Calculated properties

Formula, Symmetry, Case, Method, Remark, Result
NbZn2, I4/mmm, -, WC, -, N(E) within ~0.2 eV of EF 0.305 states/eV per atom; average vF 6.595 10⁵ m/s
Ta2PtCu3, R-3m, -, LDA, doubtful: it includes the strain energy of another functional's geometry, enthalpy of formation -0.1 eV/atom
MgCu2SiSeTe3, Cm, (001) in-plane biaxial strain of +0.75%, PBEsol, -, lowest zone-center optical phonon frequency (negative if imaginary) 44.84 1/cm
MgPdGa, I4mm, -, PBEsol, -, electrical resistivity at 300 K 11 μΩ·cm
Mg2Sc2MoWO8, C2/m, [010] axis strained uniaxially by -1.5%, PET-OMat-S (machine-learned potential), not the ground state; doubtful: it relaxed to a cell whose proportions differ from the given one's by over 8%, average volume per atom 12 Å³ per atom
BaCaSn, P4/nmm, -, HSE12, -, computed band-gap energy 0.8 eV
Al2Ga2P2AsSb, Pmm2, -, LDA, -, average volume per atom 22 Å³ per atom
Mg2La2Sb2N, I4/mmm, -, HSE06, -, lowest zone-center optical phonon frequency (negative if imaginary) 73.34 1/cm